Within RPBE ΔSCF on r²SCAN+rVV10 geometries, a Ge atom (in GeH3; bonded to 3 H, and to Pt of the surface) of the adsorbed product of the step GeH4 → GeH3* + H* on bare Pt(111) (coverage 0.94 per nm²) (remark: not checked against measurements; the program warned about the relaxation's electronic state; a 3p hole stands in for the 3d one; the product may have lower forms) is found to have a XPS chemical shift of Ge 3d5/2 vs. Ge bonded to 4 H in GeH4(g) (adsorbate-free surface work function added) of -2.38 eV.
Within PBEsol ΔSCF on r²SCAN+rVV10 geometries, a Ge atom (in GeH3; bonded to 3 H, and to Al of the surface) of the adsorbed product of the step GeH4 → GeH3* + H* on clean (111) surface of aluminum (areal coverage of 0.91 per square nanometer) (remark: not checked against measurements; a 3p hole stands in for the 3d one; the product may have lower forms) is found to have a XPS chemical shift of Ge 3d5/2 vs. Ge bonded to 4 H in GeH4(g) (adsorbate-free surface work function added) of -3.55 eV.